Computed values

crystal	symmetry	system	theory	remark	result
Nb2Te	P4/nmm	neutral Nb vacancy defect (VNb) (13-fold site), Te-rich limit, 24-atom supercell	SevenNet-l3i5 (machine-learned potential)	doubtful: it includes the strain energy of another functional's geometry	E_f 0.75 eV
MoGeSi (1 1 0) surface	P4/mmm	9.2 Å slab	LDA	-	electron work function 4.35 eV
ordered Ga0.875Al0.125As0.25Sb0.75	Cm	neutral Ga vacancy defect (VGa) (site 4 of 5), vs. pure elements, 32 atoms/cell	GGA-PBEsol	doubtful	E_f 1.79 eV
In6P5As	Pm	S substituting for P (site 2 of 5), 1 in 10	r²SCAN	-	cell parameter a 7.321 Å; b-axis lattice constant 4.222 Å; unit-cell parameter c 10.31 Å; ⟨d⟩ from the doped site to its 4 NNs 2.651 Å; volume change per atom 1.425 %
SnGa4Sb2Te	I-42m	As-for-Te substitution (AsTe), site fraction 1/4	PET-MAD-S 1.6 (machine-learned potential)	-	energy of substitution 0.09 eV
Cs2LaAgI6	-	(10-10) film, about 7 Å thick	HSEsol	-	theoretical direct gap E_g,dir 3.733 eV
InPdCa	P31m	Pt-for-Pd substitution (PtPd) (next to 3 Ca and 6 In), site fraction 1/9	optB88-vdW	-	density of electronic states g(E) within roughly 0.4 eV on either side of the Fermi level 0.496 states/eV per atom
Ba2ZnAl2	Immm	-	r²SCAN	doubtful: it includes the strain energy of another functional's geometry	E_f -0.19 eV per atom